Simulation summary

| crystal | system | functional | remark | solute-to-nearest-C distance for the C solute [Å] | nearest Cu neighbour distance from the C solute [Å] | C solute charge from Bader analysis [e] | site volume of the C solute from Voronoi tessellation [Å³] |
|---|---|---|---|---|---|---|---|
| C at the coincidence interface of Cu(111) with C-terminated 3C-SiC(-1-1-1) | minimum-energy site, areal solute density 1/0.72 nm⁻², commensurate 13:9 surface cells, θ = 13.9°, ε(SiC) = -1.4%, -1.4% | DFT (r2SCAN) | an idealized interface, with no sites tried inside the SiC | 1.43 | 1.96 | -0.59 | 9.4 |